When a two-dimensional crystal of AmOI is calculated with DFT-HSE06 (remark: doubtful), the electron affinity is 4.60 eV. When a sheet of WMoS3Se (+2% uniaxial strain in its plane, at right angles to a shortest lattice vector, other dimensions held) is calculated with revTPSS (remark: doubtful), the electron affinity is 4.37 eV. We ran DFT-r2SCAN on a sheet of PbI2 (+1% biaxial strain in its plane) and found that its electron affinity is 3.85 eV. When a two-dimensional crystal of VCl3 is calculated with HSEsol (remark: doubtful: this k-mesh is coarse for a metal), the electron affinity is 5.38 eV. When a two-dimensional crystal of Sb4S3Se3 (under an in-plane biaxial strain of +2%) is calculated with SCAN (remark: doubtful), the electron affinity is 4.68 eV. When a two-dimensional crystal of Cd2SSe is calculated with DFT (LDA) (remark: doubtful), the electron affinity is 4.88 eV. We ran rSCAN on a two-dimensional crystal of Ge3TeSeS4 (using the Sn3TeSeS4 cell parameters) (remark: doubtful) and found that its electron affinity is 5.86 eV. When a two-dimensional crystal of ScGeBiTe4 (under an in-plane biaxial strain of +0.75%) is calculated with DFT-HSE06 (remark: doubtful), the electron affinity is 4.99 eV. We ran HSE06@PBE on a two-dimensional crystal of MoWS3Te (under an in-plane biaxial strain of +3.2%) (remark: doubtful) and found that its electron affinity is 4.60 eV. We ran DFT (LDA) on a two-dimensional crystal of GaB3N2P2 (uniaxial ΔL/L0 = +2% along the in-plane direction orthogonal to a shortest lattice vector) (remark: doubtful) and found that its electron affinity is 3.84 eV. When a sheet of Ga2Si2P3Br3 is calculated with DFT (LDA) (remark: doubtful), the electron affinity is 4.08 eV. When a two-dimensional crystal of CdI2 is calculated with DFT-PBEsol, the electron affinity is 3.83 eV. We ran DFT-HSE06 on a two-dimensional crystal of Sn4Se3Te and found that its electron affinity is 3.24 eV. We ran HSE12s on a sheet of SnMoS4 (+0.8% biaxial strain in its plane) and found that its electron affinity is 5.99 eV. We ran DFT-HSE06 on a two-dimensional crystal of Ge2SeTe (uniaxial strain of +3% parallel to the shortest primitive vector) (remark: doubtful) and found that its electron affinity is 3.64 eV. When a two-dimensional crystal of Zr2SSe3 is calculated with vdW-DF-cx (remark: doubtful), the electron affinity is 5.29 eV.